Calculated properties

When Ni7PdCu4Sn4 (Pmmm) is calculated with DFT (LDA) (remark: doubtful: it includes the strain energy of another functional's geometry), the mixing enthalpy with respect to Pmmm Pd$_2$CuSn and Pmmm Ni$_2$CuSn is 13.75 meV atom⁻¹.
We ran DFT-r2SCAN on a neutral Ti vacancy in TiTa2Fe3 (P4/mmm) (24-atom cell, from the pure elements) (remark: doubtful) and found that its formation energy E$_f$ is 4.30 eV.